First-principles data

RuAl (CsCl prototype), Σ3 (111)[1-10] symmetric tilt grain boundary, Cl on Ru site, solute coverage of one atom per 0.62 nm²; RPBE (remark: not checked against measurements); segregation energy at the most stable site, relative to a substitutional site in bulk RuAl (negative = favorable segregation): -0.88 eV